DFT results

1. polar orthorhombic (Pca21) Hf0.5Zr0.5O2 with Al on 12.5% of the cation sites and F on 6.25% of the anion sites, stress-free, one quasi-random Hf14Zr14Al4O60F4 cell, uniform polarization reversal through the tetragonal structure: r2SCAN+rVV10 (remark: this method missed its lab check; a more distorted form of the stress-free polar phase is lower; the tetragonal structure is distorted; real films switch at far lower fields) intrinsic coercive field from the path's steepest slope (forward) 16.9 MV/cm, intrinsic coercive field from the path's steepest slope (backward) 21.1 MV/cm
2. alpha-quartz SiO₂ (P3₂21, no. 154), nitrogen replacing oxygen: r2SCAN with HSE06 band edges (remark: this method missed its lab check) highest stable charge 1 e, lowest stable charge -1 e
3. clean Mo(110), one impact of a neutral 15 eV Ar atom, incident along the normal, aimed at a point 0.1 Å from the highest Mo atom, on a line that passes 0.10 Å from Mo at the top and 1.47 Å from Mo 2.1 Å below the top, slab at 0 K, depths below the host's highest atom, negative above it: r2SCAN molecular dynamics (remark: one trajectory, not a mean) gain in potential energy (at 1.3 fs) -0.03 eV, gain in potential energy (at 8.9 fs) -0.03 eV, gain in potential energy (at 16.6 fs) 0.08 eV, gain in potential energy (at 24.3 fs) 1.11 eV, gain in potential energy (at 35 fs) 11.45 eV, gain in potential energy (at 55.1 fs) 4.73 eV
4. dissociation step *CNC(CH₂)NC → *CH₂CNC + *CN on N/Ru(0001) with 3.9 N atoms per nm² already on the surface, 1.02 nm² cell: RPBE//rev-vdW-DF2 (remark: the layer rearranges into a higher form than its reference, and a lower one may exist; the search may have missed a lower arrangement of the layer) activation barrier from the adsorbed reactant 1.08 eV, reverse activation barrier from the separately adsorbed products 0.96 eV, energy of the transition state less that on the clean surface, both relative to the gas 1.20 eV
5. shorted capacitor of wurtzite Al0.67Sc0.33N (0001) on Ti-ended TiN(111) and under Ru(0001), 8 cation planes thick, ordered alloy with zigzag chains of the rarer cation, rock-salt TiN and hcp Ru strained to fit the film, abrupt single-domain model, polarized toward the top interface: TASK on r2SCAN+rVV10 geometries (remark: the same calculation in HSE06 missed its lab check; the bottom electrode is strained by up to 5.6%) electron barrier (interface that the polarization points away from) 0.94 eV, electron barrier (interface that the polarization points toward) 2.02 eV, hole barrier (interface that the polarization points away from) 3.06 eV, hole barrier (interface that the polarization points toward) 1.98 eV
6. aqueous cleavage of the Si-O bond of Si(OH)-O at a corner of the prism Si6O9, on the edge between its two triangles, whose other corners bear H (a cluster model of SiO2) by OH⁻, 3 further explicit waters, etchant at 1 mol/L, associative path: r2SCAN-D4/SMD//B3LYP-D4 (remark: this method missed its lab check) Gibbs energy of the reactant complex relative to the separated reactants (25 °C) -31.3 kJ/mol, Gibbs energy of the first transition state relative to the separated reactants (Si-O forms and H transfer, 25 °C) 34.2 kJ/mol, Gibbs energy of the intermediate relative to the separated reactants (adduct, 25 °C) -10.3 kJ/mol, Gibbs energy of the second transition state relative to the separated reactants (Si-O breaks, 25 °C) 23.3 kJ/mol, Gibbs energy of the product complex relative to the separated reactants (25 °C) -42.3 kJ/mol
7. gas-phase dissociative ionization e⁻ + SiH3Et → SiH3⁺ + C2H5 + 2 e⁻: B2GP-PLYP-D3(BJ)//ωB97X-D3(BJ) (remark: not checked against measurements) thermochemical threshold energy at 0 K 11.53 eV
8. gaseous MgMe2⁻, doublet, anion of: dimethylmagnesium: ωB97X-D3(BJ) (remark: the ion is at best metastable) Mg-C distance (center to ligand) 2.144 Å, C-Mg-C angle 128 degrees
9. perovskite-phase CaTiO₃, (001) film at +3% biaxial strain, space group Pmn21: HSE06 on r2SCAN+rVV10 geometries (remark: not checked against measurements) calculated band gap 4.37 eV
10. the gas-phase dissociation AsMe → As + CH3: PBE0-D3(BJ)//ωB97X-D3(BJ) (remark: not checked against measurements) bond dissociation energy at 0 K 2.42 eV
11. amorphous multicomponent oxide with In, Ga and Zn cations in a mole ratio of 1:1:2, Ga atom (bonded to 4 O at 1.82 to 1.84 Å), defect-free, quenched sample 5: r2SCAN meta-GGA (remark: such values missed their lab check; a learned potential made the glass) quadrupole coupling C_Q of ⁷¹Ga -7.3 MHz, field-gradient asymmetry η 0.81
12. loss of O⁻ from RuO(OH) on gas-phase electron attachment to leave neutral Ru(OH): CCSD(T)//ωB97X-D3(BJ) (remark: not checked against measurements; some of this molecule's thresholds have a large triples correction; a ground state's spin is unsure) thermochemical threshold energy at 0 K 4.15 eV
13. non-crystalline Al₂O₃ carrying 7.2 fluorine atoms per nm² of surface, S atom (bonded to 2 H, and to Al of the surface; donating an H bond to F) of intact adsorbed H2S, coverage 0.90 per nm²: PBEsol ΔSCF on r2SCAN+rVV10 geometries (remark: its lab check passed, but had no case like this; one small patch, and a learned potential made the glass; the surface is metastable, as it has a lower form; a bond of the surface opens) core-level S 2p3/2 binding energy (from the vacuum level of the adsorbate-free surface, calibrated to one measured line) 171.03 eV
14. aqueous cleavage of the Si-O bond of Si(OSi(OH)3)2F-OSi(OH)3 (a cluster model of SiO2) by water (helped by H3PO4), 3 further explicit waters, etchant at 1 mol/L, associative path: ωB97M-V/C-PCM//B3LYP-D4 (remark: this method missed its lab check; in ωB97M-V/SMD it lies below a neighboring minimum, so is no barrier from that side) Gibbs energy of the first transition state relative to the separated reactants (Si-O forms, 25 °C) 50.9 kJ/mol, Gibbs energy of the second transition state relative to the separated reactants (H transfer, 25 °C) 59.6 kJ/mol, Gibbs energy of the third transition state relative to the separated reactants (H transfer, 25 °C) 61.0 kJ/mol
15. polar orthorhombic ZrO₂ whose cation sites are 6.25% Y and 3.12% Ti, with 1.56% of the O sites vacant to compensate, stress-free, one quasi-random Zr29Y2TiO63 cell: DFT-LDA mean static permittivity (at fixed strain) 26.1, static permittivity along the long axis a (at fixed strain) 21.6, static permittivity along b (at fixed strain) 26.8, static permittivity along the polar axis c (at fixed strain) 29.9
16. loss of Cl⁻ from AsCl₂ on gas-phase electron attachment to leave neutral AsCl: B2GP-PLYP-D3(BJ)//ωB97X-D3(BJ) (remark: not checked against measurements) thermochemical threshold energy at 0 K -0.41 eV